Computed values

Within HSE06 hybrid DFT, an O vacancy near the interface of amorphous Y2O3 on amorphous SiO2 (4.3 Å into the amorphous SiO2 from interface 1, at a site bonded to 2 Si) (remark: one site in one model; a metastable level; not converged with the cell's size; this method missed its lab check) is found to have a trap energy ET − EV for the +2/+1 transition, with respect to the a-Y₂O₃ valence band of 2.70 eV, an EC − Et (+2/+1, a-Y₂O₃) of 2.45 eV, a trap energy ET − EV for the +2/+1 transition, with respect to the a-SiO₂ valence band of 4.13 eV and an EC − Et (+2/+1, a-SiO₂) of 3.35 eV.